crystal  symmetry  case  theory  remark  result
anatase TiO2  I41/amd, no. 141  zinc dopant on a titanium site (Zn_Ti), charge -2, atom: Ti with 6 O at 1.86 to 2.03 Å, 3.0 Å from the defect  PBEsol ΔSCF on r2SCAN geometries  such values missed their lab check, which had only other elements  EB(Ti 2p) − EB(Ti 2p, perfect crystal) -0.31 eV
amorphous HfO2 between TiN(001) electrodes with 5.2 more O per nm²  -  Ti atom (bonded to 2 O at 1.85 to 2.20 Å and 4 N at 2.07 to 2.15 Å; bonded to the added O; in the electrode's outer plane) at O on N's site (in the electrode's outer plane) in a stack  r2SCAN ΔSCF  atoms' shifts narrowly missed their lab check; one small model of the interface; the stack has a lower, rebuilt form  Ti 2p core-level shift relative to the same atom in the defect-free structure 0.03 eV